{"compound": "monoclinic palladium sulfate", "space_group": "C2/c", "system": "conduction-band electrons", "method": "r2SCAN with spin–orbit coupling", "remark": "The undoped crystal's own electrons and holes change the coefficient by 10 μV/K or more up to 10¹⁸ per cm³ at 900 K, and the second set's often at heavier doping and lower temperature too. Those values hang on the gap, and on giving electrons and holes the same relaxation time. r2SCAN usually makes a gap too narrow. HSE06 gives these bands a gap of 3.15 eV", "highest power factor over relaxation time (300 K) [×10¹⁰ W/(m K² s)]": 8.4, "highest power factor over relaxation time (600 K) [×10¹⁰ W/(m K² s)]": 15, "highest power factor over relaxation time (900 K) [×10¹⁰ W/(m K² s)]": 17}
{"compound": "triclinic BGGS", "space_group": "P1", "method": "r²SCAN", "remark": "signs depend on the cell's orientation", "piezoelectric strain coefficient (d21) [pC/N]": -2.7, "piezoelectric strain coefficient (d22) [pC/N]": 4.9, "piezoelectric strain coefficient (d23) [pC/N]": -0.4, "piezoelectric strain coefficient (d24) [pC/N]": 0.1, "piezoelectric strain coefficient (d25) [pC/N]": 16.1, "piezoelectric strain coefficient (d26) [pC/N]": 4.3}
{"compound": "tetragonal Ir2Si2Y", "space_group": "P4/nmm", "method": "r²SCAN", "mean phonon frequency (Y) [cm-1]": 132, "mean phonon frequency (Ir) [cm-1]": 130, "mean phonon frequency (Si) [cm-1]": 328}
{"compound": "orthorhombic BaCu2O3", "space_group": "Cmmm", "method": "r²SCAN", "highest phonon frequency [cm-1]": 660, "highest longitudinal phonon frequency at gamma [cm-1]": 660, "mean phonon frequency [cm-1]": 272, "Debye temperature of the mean phonon frequency [K]": 521, "widest phonon gap [cm-1]": 0, "zero point energy [meV/atom]": 50.5}
{"compound": "monoclinic GeO6Se2", "space_group": "P2_1/c", "system": "O 1s core electrons, reference: IrO2, in space group 136", "method": "r²SCAN", "binding energy from the valence band top [eV]": 528.96, "binding energy shift [eV]": -1.04, "initial state part of the shift [eV]": -2.94, "screening part of the shift [eV]": 1.90}
{"compound": "monoclinic Ba2F4O3W", "space_group": "Cc", "method": "r²SCAN", "refractive indices for light polarised (along b)": 1.680, "refractive indices for light polarised (at θ = 53° from z and φ = 0° from x)": 1.694, "refractive indices for light polarised (along c)": 1.815}
{"compound": "monoclinic K2MgSe6Zr2", "space_group": "C2/m", "system": "at 300 K", "method": "r2SCAN+rVV10", "lattice thermal conductivity within one 100 nm grain (a) [W/(m K)]": 1.6, "lattice thermal conductivity within one 100 nm grain (b) [W/(m K)]": 1.4, "lattice thermal conductivity within one 100 nm grain (c) [W/(m K)]": 0.88}
{"compound": "LiZrSe2", "space_group": "P-3m1", "method": "r²SCAN", "percent change of axes for 1 percent of volume (a)": 0.28, "percent change of axes for 1 percent of volume (c)": 0.44}
{"compound": "orthorhombic tantala", "space_group": "Pmmn", "system": "conduction-band electrons", "method": "HSE06 with spin–orbit coupling", "Seebeck coefficient at 600 K (doping 1e+18 per cm³) [μV/K]": -616, "Seebeck coefficient at 600 K (doping 1e+19 per cm³) [μV/K]": -419, "Seebeck coefficient at 600 K (doping 1e+20 per cm³) [μV/K]": -230, "Seebeck coefficient at 600 K (doping 1e+21 per cm³) [μV/K]": -88}
{"compound": "Ca5(AsO4)3F", "space_group": "P-1", "method": "r²SCAN", "strongest infrared line [cm-1]": 803, "strongest infrared line's intensity [km/mol]": 1061, "total infrared intensity [km/mol]": 10714, "highest polar longitudinal frequency [cm-1]": 903}
{"compound": "hexagonal yttrium hexacyanocobaltate", "space_group": "P6_3/mmc", "method": "r²SCAN", "rms displacement at 298 K (N, c) [Å]": 0.145, "rms displacement at 298 K (N, perpendicular to c) [Å]": 0.176}
{"compound": "marcasite iron ditelluride", "space_group": "Pnnm", "system": "valence-band holes", "method": "r2SCAN with spin–orbit coupling", "remark": "The undoped crystal's own electrons and holes change the coefficient by 10 μV/K or more up to 10¹⁹ per cm³ at 600 K and up to 10²⁰ at 900 K, and the second set's often at heavier doping and lower temperature too. Those values hang on the gap, and on giving electrons and holes the same relaxation time. r2SCAN usually makes a gap too narrow", "Seebeck coefficient at 300 K (doping 1e+18 per cm³) [μV/K]": 445, "Seebeck coefficient at 300 K (doping 1e+19 per cm³) [μV/K]": 252, "Seebeck coefficient at 300 K (doping 1e+20 per cm³) [μV/K]": 95, "Seebeck coefficient at 300 K (doping 1e+21 per cm³) [μV/K]": 29}
{"compound": "CuZn2GaTe4", "space_group": "I-42m", "system": "electrons", "method": "HSE06 with spin–orbit coupling", "Seebeck coefficient at 600 K (doping 1e+18 per cm³) [μV/K]": -508, "Seebeck coefficient at 600 K (doping 1e+19 per cm³) [μV/K]": -314, "Seebeck coefficient at 600 K (doping 1e+20 per cm³) [μV/K]": -150, "Seebeck coefficient at 600 K (doping 1e+21 per cm³) [μV/K]": -64}
{"compound": "tetragonal CoMnSe2", "space_group": "P-4m2", "method": "r2SCAN+rVV10", "mean phonon frequency [cm-1]": 152, "Debye temperature of the mean phonon frequency [K]": 292, "widest phonon gap [cm-1]": 31, "zero point energy [meV/atom]": 28.4, "isochoric specific heat at 298 K [J/(g K)]": 0.348}
{"compound": "orthorhombic Sb3Sc4Se", "space_group": "Cmmm", "method": "PBEsol with spin–orbit coupling", "highest phonon energy [meV]": 31}
{"compound": "orthorhombic AlOSc3", "space_group": "Cmcm", "method": "r²SCAN", "plasma energy (a) [eV]": 4.9, "plasma energy (b) [eV]": 1.6, "plasma energy (c) [eV]": 2.5}
{"compound": "orthorhombic BaS4Y2", "space_group": "Pnma", "system": "at 300 K", "method": "r2SCAN+rVV10", "frequency below which heat is carried in 100 nm grains (50%) [cm-1]": 63, "frequency below which heat is carried in 100 nm grains (90%) [cm-1]": 136}
{"compound": "hexagonal BaGaGdO7Zn3", "space_group": "P6_3mc", "method": "r²SCAN", "remark": "has imaginary modes; without LO-TO splitting", "top optical phonon [cm-1]": 687}
{"compound": "tetragonal Ca4O5Zn", "space_group": "I4", "system": "conduction-band electrons", "method": "r2SCAN with spin–orbit coupling", "Seebeck coefficient at 300 K (doping 1e+18 per cm³) [μV/K]": -387, "Seebeck coefficient at 300 K (doping 1e+19 per cm³) [μV/K]": -198, "Seebeck coefficient at 300 K (doping 1e+20 per cm³) [μV/K]": -62}
{"compound": "orthorhombic BeO4Y2", "space_group": "Pnma", "system": "at 300 K", "method": "r²SCAN", "lattice thermal conductivity (a) [W/(m K)]": 3.0, "lattice thermal conductivity (b) [W/(m K)]": 5.4, "lattice thermal conductivity (c) [W/(m K)]": 3.8}
{"compound": "orthorhombic cobalt chromate", "space_group": "Cmcm", "method": "r2SCAN+U", "specific heat at 300 K [J/(g K)]": 0.627}
{"compound": "monoclinic Bi3CuS5", "space_group": "C2/m", "system": "conduction-band electrons", "method": "r2SCAN with spin–orbit coupling", "remark": "The undoped crystal's own electrons and holes change the coefficient by 10 μV/K or more up to 10¹⁹ per cm³ at 300 K, up to 10²⁰ at 600 K and up to 10²⁰ at 900 K, and the second set's often at heavier doping and lower temperature too. Those values hang on the gap, and on giving electrons and holes the same relaxation time. r2SCAN usually makes a gap too narrow. HSE06 gives these bands a gap of 0.38 eV", "highest power factor over relaxation time (300 K) [×10¹⁰ W/(m K² s)]": 3.7, "highest power factor over relaxation time (600 K) [×10¹⁰ W/(m K² s)]": 6.9, "highest power factor over relaxation time (900 K) [×10¹⁰ W/(m K² s)]": 10}
{"compound": "orthorhombic ordered ZrSe1.5S0.5", "space_group": "Pmn2_1", "method": "r2SCAN and r2SCAN+rVV10", "remark": "signs depend on the cell's orientation", "electrons' part of the Pockels coefficient (r42) [pm/V]": 0.72, "electrons' part of the Pockels coefficient (r33) [pm/V]": -3.47, "electrons' part of the Pockels coefficient (r51) [pm/V]": 0.64, "electrons' part of the Pockels coefficient (r23) [pm/V]": 0.34, "electrons' part of the Pockels coefficient (r13) [pm/V]": 0.30}
{"compound": "Li14P2O3N6", "space_group": "P-3", "system": "at 600 K", "method": "r²SCAN", "lattice thermal conductivity within one 100 nm grain (a) [W/(m K)]": 3.7, "lattice thermal conductivity within one 100 nm grain (b) [W/(m K)]": 3.7, "lattice thermal conductivity within one 100 nm grain (c) [W/(m K)]": 3.2}